w-aluminum nitride, B_Al-Y_Al associate, charge -1, spin 1/2, about Cs symmetry, nucleus: Al with 4 N at 1.89 to 1.92 Å, 3.13 Å from the atom with the most spin, mean of 2 alike | PBEsol on HSE06 geometries | ²⁷Al quadrupolar coupling constant: -2.40 MHz | atomic spin population (Voronoi partitioning): 0.018 electrons
theta-aluminium oxide, Hf_Al-H_i associate, charge -1, spin 1/2, on the Al site with 6 O at a mean 1.93 Å, about Cs symmetry, nucleus: Al with 6 O at 1.86 to 2.06 Å, 3.13 Å from the atom with the most spin, mean of 2 alike | DFT-HSE06 | ²⁷Al quadrupolar coupling constant: 5.14 MHz | quadrupolar asymmetry parameter η_Q: 0.40 | atomic spin population (Voronoi partitioning): 0.004 electrons | s-orbital spin population in the atom's PAW sphere: 0.002 electrons | p contribution to the site's PAW-sphere spin magnetisation: 0.001 electrons